Within PBEsol ΔSCF on r2SCAN+rVV10 geometries, a surface Ge atom (bonded to 3 Ge, and to Ta of the adsorbate; 0.2 Å below the adsorbate-free surface's top heavy atom) beside the adsorbed product of the step Ta(NMe2)5 → Ta(NMe2)4* + NMe2* on bare Ge(100) in the p(2×2) buckled-dimer reconstruction (surface concentration Γ = 0.78 nm⁻²) (remark: its lab check passed, but had no case like this; a 3p hole stands in for the 3d one; the product may have lower forms) is found to have a BE(Ge 3d5/2) relative to E_vac of the surface prior to adsorption (single-line experimental calibration) of 33.64 eV and a XPS chemical shift of Ge 3d5/2 from the substrate component of -0.19 eV.